## non-crystalline InGaZnO₄ formed by cooling at 270 kelvin per picosecond, H atom (of a hydroxyl; nearest O at 0.972 and 2.50 Å; its O has In at 2.15 Å (which has 5 O), In at 2.19 Å (6 O)) at interstitial H (charge +1; as a hydroxyl; nearest metals Zn at 2.6 Å, In at 2.6 Å, In at 2.7 Å, Ga at 3.4 Å and Ga at 3.4 Å)
HSE06 on r2SCAN geometries results
remark: such values missed their lab check, which had only other elements; a learned potential made the glass
NQCC C_Q for ²H: 0.286 MHz
electric field gradient asymmetry parameter: 0.02